Simulation summary

Al9Ag2Cu4 [#12] (uniaxial strain ∥ [010]: +1.5%) was studied in EAM (force field), where its strain energy equals 1.086 meV per atom and its uniaxial stress σ (positive in tension) equals 1.440 GPa. L12-ordered CuAu3 ((111) plane strained biaxially by +2%, remaining dimensions unchanged) was studied in EAM (force field), where its strain energy equals 14.76 meV per atom and its average of the two in-plane principal stresses (tension taken as positive) equals 6.916 GPa. Within MACE-MPA-0 (machine-learned potential), NbAlLu2O7 [#8] ((001) in-plane biaxial strain of +1.6%) is found to have a strain energy of 4.529 meV per atom and an average of the two in-plane principal stresses (tension taken as positive) of 3.098 GPa. Al3Ga2P5 [#8] (uniaxial strain ∥ [100]: -1.5%) was studied in GFN1-xTB (tight binding), where its strain energy equals 1.757 meV per atom and its uniaxial stress σ (positive in tension) equals -1.757 GPa.